calcium copper tin phosphide Ca3Cu2Sn2P4 (P-3m1); r2SCAN+rVV10; magnetic moment: 0.00 μ_B/atom
ordered Sn0.25Ge2.75N4 (Pm); r2SCANh; volume per atom: 12.6 Å^3/atom
intermetallic Pb5Bi4 (C2/m), (101) surface plane; r2SCAN+rVV10; specific surface energy: 0.46 J/m²
SrZn2O3 (Immm); HSE06; magnetic moment: 0.00 μ_B/atom
Sr4Zr4O11 (Pm), interstitial Cu; r2SCAN; excess volume of the cell with one added Cu atom over the pristine cell: 10.9 Å3; ΔM_tot of the cell on adding one Cu atom: 0.00 μ_B
sodalite-type Ca4Al6O13; HSE06; theoretical E_g: 5.56 eV
intermetallic Ti6VGa5 (P2/m); r2SCAN; elongation of the equilibrium crystal shape: 1.05; equilibrium crystal shape (ECS) flatness: 1.039; surface energy weighted by Wulff facet area fractions: 1.75 J/m²; formation energy of a 5-nanometer particle: -0.233 eV atom⁻¹; sphericity of the Wulff shape: 0.92
orthorhombic GeSe, no spin; r2SCAN+rVV10; mass density: 5.32 g/cm^3; cohesive energy: 3.59 eV atom⁻¹ [lab value: GeSe (Pnma): density = 5.6 g/cm³, cohesive energy = 642 kJ/mol, or 3.33 eV per atom (heats of formation)]
Ag12Zn12In11NbSe36 (Cm); r2SCAN+rVV10; formation energy from the elements: -0.58 eV atom⁻¹
intermetallic Sr3AgSn3 (C2/m); r2SCAN; bulk modulus B_0: 39 GPa
Cu2CdSiSe2S2 (C2), (100) surface plane; r2SCAN (remark: on (100), next to Cu and S); r2SCAN H2(g) dissociative chemisorption barrier: 1.55 eV; r2SCAN dissociative adsorption energy of H2 (adjacent fragments): 1.54 eV; r2SCAN TS energy for H2 dissociation relative to the gas-phase molecule and clean surface: 1.55 eV
Cd2OSe (I-42d), Be at an interstitial site (Be_i); a hydrogen-like model (on r2SCAN's band mass) (remark: a hydrogen-like estimate); donor ionisation energy (E_C − E_D): 0.01 eV; depth of the deepest CTL from the closest band edge: 0.03 eV
AuCu3-type ScIn3, (111) surface plane; r2SCAN (remark: on (111), N next to In and Sc, H to Sc); r2SCAN dissociative adsorption energy of NH3 (adjacent fragments): -0.23 eV
zirconium nickel phosphide Zr2NiP (P21/m), (10-1) surface plane, no spin; r2SCAN; vacuum work function: 3.05 eV
ScCrTeO6 (P-31c); r2SCAN+U; mass density: 5.28 g/cm^3; energy relative to the most stable decomposition products: 21 meV/atom
intermetallic MnNi15Zn4 (P4/mmm), (001) surface plane; r2SCAN; specific surface energy: 2.14 J/m²